Computed values

Within HSE06 with spin–orbit coupling, electrons in KHCO3 (space group P21/c) is found to have a Seebeck coefficient at 900 K (doping 1e+18 per cm³) of -618 μV/K, a Seebeck coefficient at 900 K (doping 1e+19 per cm³) of -420 μV/K, a Seebeck coefficient at 900 K (doping 1e+20 per cm³) of -228 μV/K and a Seebeck coefficient at 900 K (doping 1e+21 per cm³) of -89 μV/K.

Within HSE06 with spin–orbit coupling, negative charge carriers (e⁻) in BiBa2O4 (space group P1) is found to have a Seebeck coefficient at 900 K (doping 1e+18 per cm³) of -185 μV/K, a Seebeck coefficient at 900 K (doping 1e+19 per cm³) of -366 μV/K, a Seebeck coefficient at 900 K (doping 1e+20 per cm³) of -252 μV/K and a Seebeck coefficient at 900 K (doping 1e+21 per cm³) of -71 μV/K.

Electrons in Cu2CdGeSeS3 (space group Cm) was studied in r²SCAN with spin–orbit coupling (remark: The undoped crystal's own electrons and holes change the coefficient by 10 μV/K or more up to 10¹⁸ per cm³ at 900 K, and the second set's often at heavier doping and lower temperature too. Those values hang on the gap, and on giving electrons and holes the same relaxation time. r2SCAN usually makes a gap too narrow. HSE06 gives these bands a gap of 1.40 eV), where its Seebeck coefficient at 900 K (doping 1e+18 per cm³) equals -267 μV/K, its Seebeck coefficient at 900 K (doping 1e+19 per cm³) equals -211 μV/K and its Seebeck coefficient at 900 K (doping 1e+20 per cm³) equals -109 μV/K.

Negative charge carriers (e⁻) in Nb2Cs5S4Cl9 (space group Immm) was studied in r²SCAN with spin–orbit coupling (remark: The electrons are so heavy that they may hop rather than move in bands, which the calculation assumes), where its Seebeck coefficient at 900 K (doping 1e+18 per cm³) equals -739 μV/K, its Seebeck coefficient at 900 K (doping 1e+19 per cm³) equals -540 μV/K, its Seebeck coefficient at 900 K (doping 1e+20 per cm³) equals -340 μV/K and its Seebeck coefficient at 900 K (doping 1e+21 per cm³) equals -125 μV/K.

Within HSE06 with spin–orbit coupling, electrons in CdSiN2 (space group Pna21) is found to have a Seebeck coefficient at 900 K (doping 1e+18 per cm³) of -501 μV/K, a Seebeck coefficient at 900 K (doping 1e+19 per cm³) of -306 μV/K and a Seebeck coefficient at 900 K (doping 1e+20 per cm³) of -132 μV/K.

Within r²SCAN with spin–orbit coupling, negative charge carriers (e⁻) in InBiBa2O6 (space group Fm-3m) (remark: The undoped crystal's own electrons and holes change the coefficient by 10 μV/K or more up to 10¹⁸ per cm³ at 300 K, up to 10¹⁹ at 600 K and up to 10¹⁹ at 900 K, and the second set's often at heavier doping and lower temperature too. Those values hang on the gap, and on giving electrons and holes the same relaxation time. r2SCAN usually makes a gap too narrow. HSE06 gives these bands a gap of 0.89 eV) is found to have a Seebeck coefficient at 900 K (doping 1e+18 per cm³) of -74 μV/K, a Seebeck coefficient at 900 K (doping 1e+19 per cm³) of -78 μV/K and a Seebeck coefficient at 900 K (doping 1e+20 per cm³) of -66 μV/K.

Holes in Ir4LaB4 (space group P42/n) was studied in r²SCAN with spin–orbit coupling (remark: The undoped crystal's own electrons and holes change the coefficient by 10 μV/K or more up to 10²¹ per cm³ at 300 K, up to 10²¹ at 600 K and up to 10²¹ at 900 K, and the second set's often at heavier doping and lower temperature too. Those values, of which some even have their sign reversed, hang on the overlap, and on giving electrons and holes the same relaxation time. r2SCAN can close a real gap. HSE06 gives these bands no gap), where its Seebeck coefficient at 900 K (doping 1e+18 per cm³) equals 13 μV/K, its Seebeck coefficient at 900 K (doping 1e+19 per cm³) equals 13 μV/K, its Seebeck coefficient at 900 K (doping 1e+20 per cm³) equals 13 μV/K and its Seebeck coefficient at 900 K (doping 1e+21 per cm³) equals 14 μV/K.

Negative charge carriers (e⁻) in Cd2OTe (space group I-42d) was studied in HSE06 with spin–orbit coupling, where its Seebeck coefficient at 900 K (doping 1e+18 per cm³) equals -183 μV/K and its Seebeck coefficient at 900 K (doping 1e+19 per cm³) equals -151 μV/K.

Electrons in Ag2ZnSiO4 (space group Pc) was studied in HSE06 with spin–orbit coupling, where its Seebeck coefficient at 900 K (doping 1e+18 per cm³) equals -510 μV/K, its Seebeck coefficient at 900 K (doping 1e+19 per cm³) equals -314 μV/K and its Seebeck coefficient at 900 K (doping 1e+20 per cm³) equals -137 μV/K.

Within r²SCAN with spin–orbit coupling, holes in Au2CaF12 (space group P-4m2) is found to have a Seebeck coefficient at 900 K (doping 1e+18 per cm³) of 810 μV/K, a Seebeck coefficient at 900 K (doping 1e+19 per cm³) of 612 μV/K, a Seebeck coefficient at 900 K (doping 1e+20 per cm³) of 414 μV/K and a Seebeck coefficient at 900 K (doping 1e+21 per cm³) of 214 μV/K.

Within r²SCAN with spin–orbit coupling, holes in ThCr2Si2-type Zn2BaP2 (remark: The undoped crystal's own electrons and holes change the coefficient by 10 μV/K or more up to 10¹⁸ per cm³ at 300 K, up to 10¹⁹ at 600 K and up to 10²⁰ at 900 K, and the second set's often at heavier doping and lower temperature too. Those values, of which some even have their sign reversed, hang on the gap, and on giving electrons and holes the same relaxation time. r2SCAN usually makes a gap too narrow. HSE06 gives these bands a gap of 0.53 eV) is found to have a Seebeck coefficient at 900 K (doping 1e+18 per cm³) of -45 μV/K, a Seebeck coefficient at 900 K (doping 1e+19 per cm³) of 7 μV/K, a Seebeck coefficient at 900 K (doping 1e+20 per cm³) of 208 μV/K and a Seebeck coefficient at 900 K (doping 1e+21 per cm³) of 145 μV/K.

Negative charge carriers (e⁻) in Al5Mo (space group P6322) was studied in HSE06 with spin–orbit coupling, where its Seebeck coefficient at 900 K (doping 1e+18 per cm³) equals 5 μV/K, its Seebeck coefficient at 900 K (doping 1e+19 per cm³) equals 5 μV/K, its Seebeck coefficient at 900 K (doping 1e+20 per cm³) equals 5 μV/K and its Seebeck coefficient at 900 K (doping 1e+21 per cm³) equals 5 μV/K.